DFT results

[transition-state theory on HSE06-D3(BJ)//r²SCAN+rVV10] β-Si3N4(0001) with 6.0 × 10¹⁴ cm⁻² OH and 6.0 × 10¹⁴ cm⁻² NH, reaction O-H* + Ru(acac)2(CO)2 → O-Ru(acac)(CO)2* + Hacac (Ru(acac)2(CO)2 = bis(acetylacetonato)dicarbonylruthenium), in-plane cell area 1.50 nm², pressure of the gas 10 Pa (remark: not checked against measurements; the slab has a lower form): Arrhenius activation energy of desorption of the gaseous product (250 °C) = 0.69 eV, log10 of the rate constant of desorption of the gaseous product in s⁻¹ (250 °C) = 12.8
[rev-vdW-DF2//r²SCAN+rVV10] atomic O adsorbed on α-quartz SiO2(0001) with 9.7 geminal silanols per nm², surface concentration 0.70E14 cm-2 (remark: the same calculation in r2SCAN+rVV10 missed its lab check; at best metastable, as a reacted form is lower in r2SCAN+rVV10; a bond of the surface opens): adsorption energy (negative if bound) = -1.45 eV, adsorption energy (against half a free O2 molecule) = 1.63 eV
[r2SCAN] amorphous In-Ga oxide (In:Ga = 1:1), In atom (with a share of the trapped electrons; neighbours O at 2.20, 2.21, 2.24, 2.40 and 2.54 Å; nearest metal Ga at 2.70 Å; 1.65 Å from the defect) at an O vacancy (charge 0; the missing O was bonded to 1 In and 2 Ga; nearest metals Ga at 1.6 Å, In at 1.6 Å, Ga at 2.7 Å, Ga at 3.0 Å and In at 3.2 Å) (remark: such values missed their lab check, which had only other elements; a learned potential made the glass): quadrupole coupling C_Q of ¹¹⁵In = 287 MHz, field-gradient asymmetry η = 0.54
[r²SCAN+rVV10] bare W(110), full inhibitor layer of benzoic acid (bound by PhCOOH → C7H5O2* + ½ H2), 1.48 nm² cell, 2.0 molecules per nm² (remark: this method missed its lab check on layers' densities and losses): mean reaction energy per molecule = -4.64 eV, reaction energy of putting back the most weakly held molecule = -4.76 eV
[HSE06 on r²SCAN geometries] low-density a-InGaZnO4 model with ρ = 5.24 g·cm⁻³, Zn atom (bonded to 4 O at 1.91 to 2.04 Å), quenched, defect-free, sample ID 7 (remark: such values missed their lab check; a learned potential made the glass): quadrupole coupling C_Q of ⁶⁷Zn = 21.5 MHz
[HSE06] O vacancy near the interface of monoclinic ZrO2(001) on amorphous SiO2, 0.6 Å into the amorphous SiO2 from interface 1, at a site bonded to 1 Si + 1 Zr, Fermi level at the VBM of monoclinic ZrO2, against O2 molecules (remark: one site in one model; not checked against measurements): formation energy (charge +2) = -3.23 eV, formation energy (charge +1) = 1.25 eV, formation energy (charge 0) = 5.22 eV, formation energy (charge -1) = 10.22 eV, formation energy (charge -2) = 15.84 eV
[LAK ΔSCF on r²SCAN geometries] W(110)/a-HfO2/W(110), W atom (bonded to 1 O at 2.18 Å, 10 W at 2.65 to 3.22 Å and 1 Hf at 3.69 Å; in the electrode's outer plane) in a stack (remark: atoms' shifts narrowly missed their lab check; one small model of the interface; the stack has a lower, rebuilt form): core-level W 4f7/2 binding energy (from the Fermi level, calibrated to one measured line) = 31.29 eV, core-level W 4f binding-energy shift (relative to the mean line inside the electrode) = 0.13 eV
[r²SCAN+rVV10] polar orthorhombic (Pca21) ZrO2 with In on 12.5% of the cation sites and compensating vacancies on 3.12% of the O sites, stress-free, one quasi-random Zr28In4O62 cell, uniform polarization reversal through the tetragonal structure: mean travel of the anions relative to the cations = 0.451 Å, effective charge of an anion over its travel = -1.97 e
[RPBE//r²SCAN+rVV10] HF-adsorbed rutile TiO2(110) (surface density 7.8 HF nm⁻², no preadsorbed species), removal of one surface atom as H2O(g), surface area of 1.15 nm² per cell (remark: not checked against measurements; a rebuilt layer, which a real surface needn't reach; an upper bound; sensitive to the slab's thickness): removal energy (at the easiest site found, with any ligands taken from the surface) = 0.26 eV
[PBEsol on rescaled r²SCAN geometries] Rh (elemental rhodium) (space group Fm-3m, cubic), free-standing 1.76 nm thick (111) film, 8 layers of atoms, upper face decorated with ordered hydrogen adatoms at an areal density of 8 nm⁻² (remark: functionals differ widely on its moments): largest atomic magnetic moment = 0.00 μB
[PBE0-D3(BJ)] gas-phase reaction [MgH2]2 → 2 MgH2 (remark: not checked against measurements): dissociation enthalpy at 298 K = 133.5 kJ/mol, reaction entropy at 298 K and 1 bar = 117 J/(mol K)
[transition-state theory on rev-vdW-DF2//r²SCAN+rVV10 (no better than guessing on published processes)] bare W(110) against amorphous Si3N4 having 4.3 NH2 and 4.3 NH sites per nm², initial uptake of Mo(C6H6)2 after the inhibitor (dimethylamino)trimethylsilane (100 Pa; a full layer wherever it stays), under 10 Pa of precursor (remark: this method missed its lab check on sticking probabilities; first steps on ideal surfaces, not a film's selectivity; one patch of a glass that a learned potential made; the limits are for a further step that takes 1 s or no time; the slab has a lower form; this approach missed its lab check on selectivity; uptake on Si3N4 may be too low; uptake on W(110) is rough): lower limit of log10 of the uptake rate on W(110) over that on Si3N4 (150 °C) = 0.8, lower limit of log10 of the uptake rate on W(110) over that on Si3N4 (250 °C) = 0.7, lower limit of log10 of the uptake rate on W(110) over that on Si3N4 (350 °C) = 0.7, upper limit of log10 of the uptake rate on W(110) over that on Si3N4 (150 °C) = 4.4, upper limit of log10 of the uptake rate on W(110) over that on Si3N4 (250 °C) = 3.5, upper limit of log10 of the uptake rate on W(110) over that on Si3N4 (350 °C) = 2.9
[transition-state theory on ωB97M-V//r²SCAN+rVV10] otherwise H-covered Si(001)-2×1, reaction H* + Br* → HBr(g) (recombinative desorption) at the two atoms of one dimer (Si-H and Ge-Br), 2.36 nm² cell (remark: r2SCAN+rVV10 missed its lab check on barriers; the products lie above the transition state; the saddle may be that of another motion): log10 of the rate constant of crossing the barrier in s⁻¹ (400 °C) = -4.6, log10 of the rate constant of crossing the barrier in s⁻¹ (600 °C) = -0.2, log10 of the rate constant of crossing the barrier in s⁻¹ (800 °C) = 2.5, log10 of the rate constant of crossing the barrier in s⁻¹ (1000 °C) = 4.4
[DD-RSH-CAM] ordered Ga0.125Al0.875N (space group Cm, monoclinic), point defect Zn_{Al}, alloy with ordered site occupancy, 2a crystallographic site with 4 adjacent nitrogen atoms, 1.90 Å away on average: distance from the Zn atom to its nearest neighbour, N (charge +1) = 1.91 Å, displacement of the Zn atom from the lattice site (charge +1) = 0.13 Å, distance from the Zn atom to its nearest neighbour, N (charge 0) = 1.97 Å, displacement of the Zn atom from the lattice site (charge 0) = 0.17 Å, distance from the Zn atom to its nearest neighbour, N (charge -1) = 2.03 Å, displacement of the Zn atom from the lattice site (charge -1) = 0.01 Å
[PBEsol + Landauer transport] CoSi/F/CoSi stack ((001)-oriented B20 leads, 7.8 F atoms/nm²), stacking from bottom to top, close-packed rows parallel (remark: the same calculation in r2SCAN missed its lab check on sharp joins of pure metals; an idealized interface; sensitive to the cell, as the crystal has few channels; its magnetic state is unsure): specific resistance of one spin channel alone (spin up) = 114 fΩ m², specific resistance of one spin channel alone (spin down) = 100 fΩ m²
[optB88-vdW//rev-vdW-DF2] decomposition of adsorbed Ru(CH3C(CH2)CH3)F4 into adsorbed RuF4 and adsorbed CH3C(CH2)CH3 on the Al-terminated (100) surface of RuAl (remark: this method puts whole depositions too far uphill): reaction energy (each species adsorbed separately) = 0.38 eV
[r2SCAN] Sr3In4Pb (space group Cmcm), r2SCAN structure, axes a < b < c: ballistic conductance per area (across the (111) plane) = 0.114 ×10¹⁵ S/m²
[CCSD(T)//ωB97X-D3(BJ)] gas-phase dissociative ionization e⁻ + Si(vinyl)Cl3 → Si(vinyl)Cl2⁺ + Cl + 2 e⁻ (remark: not checked against measurements): thermochemical threshold energy at 0 K = 11.86 eV
[r²SCAN on HSE06 geometries] 4H-SiC (space group P63mc), O on C's site next to interstitial F, 4H polytype, charge 0, spin 1/2, on the quasi-cubic site of C, about Cs symmetry, nucleus: Si with 4 C at 1.87 to 1.89 Å, 2.73 Å from the atom with the most spin, mean of 2 alike (remark: the isotropic part lacks core polarization): isotropic ²⁹Si hyperfine coupling a = -6.84 MHz, axial ²⁹Si hyperfine coupling b (A∥ = a + 2b) = -1.81 MHz
[CCSD(T)//ωB97X-D3(BJ)] dissociative electron ionisation of an isolated WI3 molecule into WI2⁺, atomic iodine and 2 outgoing electrons (remark: not checked against measurements): thermochemical threshold energy at 0 K = 10.62 eV
[transition-state theory on PBE0-D3(BJ)] gas-phase reaction WO2I2 + NH3 → WO2I(NH2) + HI (remark: not checked against measurements; the barrier from the reactants' complex may be much higher): log10 of the rate per molecule in s⁻¹ under 100 Pa of the co-reactant (200 °C) = -4.0, log10 of the rate per molecule in s⁻¹ under 100 Pa of the co-reactant (300 °C) = -2.9, log10 of the rate per molecule in s⁻¹ under 100 Pa of the co-reactant (400 °C) = -2.0
[r²SCAN+rVV10] one Au atom on free-standing monolayer 1H-MoTe2 with two Te vacancies, one in each face and as close as they can be, where it lands, in a periodic sheet of 61 atoms: highest filled level relative to the vacuum (on the atom's side) = -4.58 eV, lowest empty level relative to the vacuum (on the atom's side) = -3.93 eV
[B3LYP-D4/C-PCM] H3PO4 attack on SiF3-F with Si–F cleavage in water, associative attack at 1 molar etchant, with 3 more water molecules included explicitly (remark: this method missed its lab check): Gibbs energy rise at 25 °C (between the two points that set ωB97M-V's barrier) = 47.1 kJ/mol
[r²SCAN+rVV10] isolated slab with 6 metal-atom layers built from bulk ferroelectric Pca21 Hf0.5Zr0.5O2 in the (100) orientation, spontaneous polarization along c, Hf/Zr/Hf/Zr plane sequence, top and bottom surfaces each with 4 H2O added per 26 Å² (remark: not checked against measurements): spacing between cation layers 1 and 2 (counted from the polarization's positive face) = 2.625 Å, spacing between cation layers 2 and 3 (counted from the polarization's positive face) = 2.622 Å, spacing between cation layers 3 and 4 (counted from the polarization's positive face) = 2.623 Å, spacing between cation layers 4 and 5 (counted from the polarization's positive face) = 2.622 Å, spacing between cation layers 5 and 6 (counted from the polarization's positive face) = 2.627 Å